At the DD-PBE0 on HSE06 geometries level, Ir in an interstitial position in 4H-SiC (P63mc) (4H polytype, charge 0, spin 1/2, about C1 symmetry, nucleus: Ir with 3 C at 1.93 to 2.15 Å and 5 Si at 2.14 to 2.60 Å, part of the defect, 1.93 Å from the atom with the most spin) (remark: transition-metal guests' couplings missed their lab check; much of the isotropic part may be the PAW potential's error; the PAW potential made test molecules' isotropic parts too large; the orbital term is left out, and may be large; the isotropic part lacks core polarization) shows an isotropic ¹⁹³Ir hyperfine coupling a of -37.3 MHz. According to PBEsol on HSE06 geometries, Ir on In's site in bixbyite In2O3 (Ia-3) (charge +1, spin 1/2, on the In site with 6 O at a mean 2.18 Å, about Ci symmetry, nucleus: Ir with 6 O at 2.00 to 2.06 Å, part of the defect and with the most spin) (remark: transition-metal guests' couplings missed their lab check; much of the isotropic part may be the PAW potential's error; the PAW potential made test molecules' isotropic parts too large; the orbital term is left out, and may be large; the isotropic part lacks core polarization) has an isotropic ¹⁹³Ir hyperfine coupling a of -41.8 MHz.